First-principles data

r²SCAN+rVV10 gives a shorted capacitor of polar (Pca21) Hf0.5Zr0.5O2 (111) between Ir(111) electrodes (6 cation planes thick, ordered alloy, fcc Ir strained to fit the film, abrupt single-domain model, polarization counted from cubic fluorite, with 1/2 F added for each outermost cation at its top interface, polarized away from the top interface, at the interface that the polarization points toward) (remark: not checked against measurements) an areal number density of film O to electrode Ir contacts of 6.6 per nm², a shortest O(film)–Ir(electrode) distance of 2.03 Å, an average O(film)–Ir(electrode) contact distance of 2.09 Å, an areal number density of film Zr to electrode Ir contacts of 15.5 per nm², a shortest Zr(film)–Ir(electrode) distance of 2.89 Å and an average Zr(film)–Ir(electrode) contact distance of 3.32 Å.